r2SCAN+rVV10 predicts that C13H11CuN3O6 (P-1) has an electrons per atom (filled shells, Cu 3d) of 9.2, a band centre from the valence band top (filled shells, Cu 3d) of -2.09 eV, an electrons per atom (filled shells, C 2p) of 2.5, a band centre from the valence band top (filled shells, C 2p) of -5.37 eV, an electrons per atom (filled shells, O 2p) of 4.7 and a band centre from the valence band top (filled shells, O 2p) of -3.84 eV.
r2SCAN+rVV10 predicts that C10H10O6 (P-1) has an electrons per atom (filled shells, C 2p) of 2.5, a band centre from the valence band top (filled shells, C 2p) of -5.45 eV, an electrons per atom (filled shells, H 1s) of 0.6, a band centre from the valence band top (filled shells, H 1s) of -6.22 eV, an electrons per atom (filled shells, O 2p) of 4.5 and a band centre from the valence band top (filled shells, O 2p) of -4.88 eV.
r2SCAN+U gives La3Mo2O10 (lanthanum molybdenum oxide) (P1) an electrons per atom (filled shells, La 5d) of 1.1, a band centre from the valence band top (filled shells, La 5d) of -4.48 eV, an electrons per atom (filled shells, La 4f) of 0.2, a band centre from the valence band top (filled shells, La 4f) of -3.30 eV, an electrons per atom (filled shells, Mo 4d) of 3.4 and a band centre from the valence band top (filled shells, Mo 4d) of -5.67 eV.
r2SCAN+U gives Mn3O4F2 (P-1) an electrons per atom (filled shells, Mn 3d) of 4.8, a band centre from the valence band top (filled shells, Mn 3d) of -3.64 eV, an electrons per atom (filled shells, O 2p) of 5.0, a band centre from the valence band top (filled shells, O 2p) of -3.02 eV, an electrons per atom (filled shells, F 2p) of 5.7 and a band centre from the valence band top (filled shells, F 2p) of -4.75 eV.
r2SCAN gives HfZr2NiPd3As4 (Pm) an electrons per atom (filled shells, Pd 4d) of 9.2, a band centre from the Fermi level (filled shells, Pd 4d) of -3.86 eV, an electrons per atom (filled shells, As 4s) of 1.5, a band centre from the Fermi level (filled shells, As 4s) of -12.11 eV, an electrons per atom (filled shells, As 4p) of 3.7 and a band centre from the Fermi level (filled shells, As 4p) of -4.21 eV.
r2SCAN predicts that Rh3PtGe2 (rhodium platinum germanide) (Pmc21) has an electrons per atom (filled shells, Rh 4d) of 8.4, a band centre from the Fermi level (filled shells, Rh 4d) of -2.66 eV, an electrons per atom (filled shells, Pt 5d) of 9.0, a band centre from the Fermi level (filled shells, Pt 5d) of -3.67 eV, an electrons per atom (filled shells, Ge 4s) of 1.3 and a band centre from the Fermi level (filled shells, Ge 4s) of -9.87 eV.
r2SCAN gives Hf2ZrPd4P4 (hafnium zirconium palladium phosphide) (Pm) an electrons per atom (filled shells, Hf 5d) of 3.0, a band centre from the Fermi level (filled shells, Hf 5d) of -3.41 eV, an electrons per atom (filled shells, Zr 4d) of 3.1, a band centre from the Fermi level (filled shells, Zr 4d) of -3.26 eV, an electrons per atom (filled shells, Pd 4d) of 9.2 and a band centre from the Fermi level (filled shells, Pd 4d) of -4.00 eV.
r2SCAN+U gives orthorhombic YbCoO3 an electrons per atom (filled shells, Yb 5d) of 1.1, a band centre from the valence band top (filled shells, Yb 5d) of -3.53 eV, an electrons per atom (filled shells, Yb 4f) of 13, a band centre from the valence band top (filled shells, Yb 4f) of -1.43 eV, an electrons per atom (filled shells, Co 3d) of 7.1 and a band centre from the valence band top (filled shells, Co 3d) of -2.63 eV.
r2SCAN+U gives chromium(II) orthosilicate (Cr2SiO4) (Fddd) an electrons per atom (filled shells, Cr 3d) of 4.4, a band centre from the valence band top (filled shells, Cr 3d) of -1.35 eV, an electrons per atom (filled shells, Si 3p) of 0.9, a band centre from the valence band top (filled shells, Si 3p) of -6.21 eV, an electrons per atom (filled shells, O 2p) of 5.1 and a band centre from the valence band top (filled shells, O 2p) of -4.73 eV.
r2SCAN+rVV10 gives Rb2KTlCl4 (rubidium potassium thallium chloride) (P2/m) an electrons per atom (filled shells, Tl 6p) of 0.8, an electrons per atom (filled shells, Cl 3p) of 5.7 and a band centre from the valence band top (filled shells, Cl 3p) of -1.41 eV.
r2SCAN gives intermetallic La2Ir3Al (R-3m) an electrons per atom (filled shells, La 5d) of 2.3, a band centre from the Fermi level (filled shells, La 5d) of -3.01 eV, an electrons per atom (filled shells, La 4f) of 0.3, a band centre from the Fermi level (filled shells, La 4f) of -2.13 eV, an electrons per atom (filled shells, Ir 5d) of 8.0 and a band centre from the Fermi level (filled shells, Ir 5d) of -2.63 eV.
r2SCAN gives intermetallic V6PtGa (Amm2) an electrons per atom (filled shells, V 3d) of 3.9, a band centre from the Fermi level (filled shells, V 3d) of -1.63 eV, an electrons per atom (filled shells, Pt 5d) of 8.8, a band centre from the Fermi level (filled shells, Pt 5d) of -4.73 eV, an electrons per atom (filled shells, Ga 4s) of 1.2 and a band centre from the Fermi level (filled shells, Ga 4s) of -7.36 eV.